First-principles data

Compound & Symmetry & Case & Theory & Remark & Result \\
\hline
gallium arsenide (GaAs) & - & C–vacancy defect pair (CAs–VAs), charge -1, spin 1/2, about C1 symmetry, nucleus: Ga with 4 As at 2.45 to 2.46 Å, 4.14 Å from the atom with the most spin & DFT-HSE06 & this charge is never the stable one; the isotropic part lacks core polarization & ⁶⁹Ga isotropic hyperfine coupling 148 MHz; axial hyperfine coupling constant b of ⁶⁹Ga (with A∥ = a + 2b) 6.10 MHz \\
low-cristobalite SiO2(101) carrying 4.9 single (Q³) SiOH groups per 100 Å² & - & reaction O-AlMe(OH)* + H2O → O-Al(OH)2* + CH4 (co-reactant's ligand exchange; following O-H* + AlMe3 → O-AlMe2* + CH4 and then O-AlMe2* + H2O → O-AlMe(OH)* + CH4; the grafted Al is bonded to one O and one OH of the surface), 1.63 nm² supercell & r2SCAN+rVV10 & not checked against measurements; includes a rearrangement of the surface & binding energy of the reactant to the surface (negative if bound) -1.12 eV \\
rutile GeO2 & - & vacancy-mediated S diffusion on the O sublattice, path: the lowest for long-range travel within one plane, charge +2 & DFT-r2SCAN & not checked against measurements & migration barrier E_m 2.18 eV \\
HCHO(ads) → HCO(ads) + H(ads) on Ru(0001) at a C2H5 precoverage of 5.9 nm⁻² & - & surface cell area 1.02 nm² & optB88-vdW//rev-vdW-DF2 & the same calculation in rev-vdW-DF2 missed its lab check on clean surfaces' barriers & activation energy (E_a) relative to the adsorbed reactant state 0.22 eV; difference in gas-referenced transition-state energy between the covered and clean surfaces (covered − clean) 0.53 eV \\
ZrO2, polar orthorhombic phase (Pca21) & - & (101) film, equibiaxial strain -1%, lowest known unconstrained path from this search for polarization switching in 32 f.u. & DFT-r2SCAN & not checked against measurements; its saddle is one of uniform reversal & ferroelectric switching barrier 44.0 meV per formula unit \\
amorphous In-Ga-Zn-O (In:Ga:Zn = 1:3:2) & - & O atom (bonded to 2 Ga and 1 Zn; 2.97 Å from the defect) at interstitial H (charge -1; as a hydroxyl; nearest metals Ga at 2.4 Å, Ga at 2.7 Å, Ga at 2.7 Å, Zn at 2.7 Å and Zn at 2.7 Å) & HSE06 on r2SCAN geometries & such values missed their lab check; a learned potential made the glass; metals trap two of the electrons, and in HSE06 such forms are almost never as stable as charge +1; includes a lasting rearrangement of the glass & C_Q(¹⁷O) 5.58 MHz \\
4H-SiC & - & interstitial Ru (Ru(i)), 4H polytype, charge +1, spin 1/2, about Cs symmetry, nucleus: Si with 4 C at 1.78 to 2.02 Å and 1 Ru at 2.14 Å, 2.14 Å from the atom with the most spin & r2SCAN on HSE06 geometries & - & site spin magnetisation (Voronoi-cell integration) 0.036 electrons \\
niobium nitride (NbN) & P-6m2 & Ti solute, element-rich limits at μ_i = μ_i(pure element) or where a vacancy formation energy reaches zero, other compounds neglected & DFT-r2SCAN & not checked against measurements; this route is in doubt & equilibrium activation energy for diffusion by the interstitial mechanism, relative to its most stable site (Nb-rich limit) 11.73 eV; equilibrium activation energy for diffusion by the interstitial mechanism, relative to its most stable site (N-rich limit) 14.39 eV \\